| compound | space group | functional | vib. free energy (50 K) [meV per atom] | vib. free energy (100 K) [meV per atom] | vib. free energy (200 K) [meV per atom] | vib. free energy (298 K) [meV per atom] | vib. free energy (600 K) [meV per atom] | vib. free energy (1000 K) [meV per atom] |
|---|---|---|---|---|---|---|---|---|
| CuSr2O2Br2 | I4/mmm, No. 139 | r²SCAN+rVV10 | 37 | 33 | 15 | -12 | -140 | -367 |
| Sr3CaMn2O8 | P4mm | r²SCAN+U | 59 | 58 | 48 | 31 | -60 | -237 |
| VNiP | Pnma | r2SCAN meta-GGA | 49 | 47 | 37 | 18 | -81 | -270 |
| MnCa3N3 | Cmcm, No. 63 | r2SCAN meta-GGA | 60 | 59 | 49 | 32 | -58 | -235 |
| MnNd4OSe6 | P63mc, No. 186 | r2SCAN meta-GGA | 26 | 20 | -4 | -39 | -190 | -450 |
| Tb7MnBr12 | R-3 | r²SCAN+rVV10 | 18 | 11 | -18 | -59 | -229 | -515 |
| SrBaSi | Pnma, No. 62 | r2SCAN meta-GGA | 20 | 12 | -17 | -57 | -225 | -508 |
| lithium cuprate (Li2CuO2) | Immm, No. 71 | r2SCAN meta-GGA | 73 | 72 | 66 | 54 | -20 | -172 |
| antipolar orthorhombic zirconium dioxide | - | r2SCAN meta-GGA | 69 | 69 | 62 | 48 | -31 | -190 |
| AlCu2YSr2O7 | Ima2, No. 46 | r2SCAN meta-GGA | 59 | 57 | 47 | 28 | -68 | -250 |
| Ga2CaP2 | P63/mmc, No. 194 | r2SCAN meta-GGA | 39 | 36 | 22 | -3 | -120 | -335 |
| IrRb2F6 | P-3m1, No. 164 | r2SCAN meta-GGA | 41 | 36 | 17 | -12 | -141 | -371 |
| ordered Cd0.2Zn0.8S | P3m1, No. 156 | r2SCAN meta-GGA | 37 | 33 | 16 | -11 | -137 | -363 |
| MnBi6Te10 | R-3m, No. 166 | r²SCAN+rVV10 | 14 | 5 | -29 | -75 | -261 | -567 |
| ordered GaSb0.75As0.25 | P-43m, No. 215 | r²SCAN+rVV10 | 28 | 23 | 1 | -31 | -175 | -425 |
| lead sesquioxide (Pb2O3) | R-3, No. 148 | r²SCAN+rVV10 | 47 | 43 | 26 | 1 | -117 | -331 |